Calculated properties

According to PBEsol, ordered Mg0.25Cd0.75Se0.25Te0.75 (space group Pmm2) (-1% [010] uniaxial strain) has a lowest optical phonon frequency at Γ (imaginary shown as negative) of 31.15 cm^-1. According to HSE06, WHf3N4 (space group Cmmm) has a formation enthalpy of -1.29 eV per atom. At the SevenNet-l3i5 (machine-learned potential) level, AlRhW (space group P3112) shows a formation enthalpy of -0.43 eV per atom. At the LDA level, AuNCO (space group Cmcm) (remark: doubtful: it relaxed to a cell whose proportions differ from the given one's by over 8%) shows a V/N of 13.9 Å³/atom. At the LDA level, LaB2C2 (space group P4/mbm) shows a N(E) within ~0.2 eV of EF of 0.201 states/eV per atom. According to PET-OMat-S (machine-learned potential), Rb2HgGeSe4 (space group I-42m) has a C44 of 4.61 GPa, a VRH Poisson's ratio of 0.309, a vL (polycrystal) of 2.346 km s⁻¹, an aggregate shear-wave velocity VS of 1.233 km s⁻¹ and a Debye temperature (elastic) of 129.7 K. At the HSEsol level, Sn4AuCo (space group P4/mmm) shows a theoretical E_gap of 0.00 eV. At the PET-OMat-S (machine-learned potential) level, AgCo2Ti2 (space group Immm) shows a formation enthalpy of -0.11 eV per atom.